Simulation summary

DFT-r2SCAN run on Cd3BiNAs2 [P-6m2], at 3 GPa finished: mean atomic volume = 25.3 A^3/atom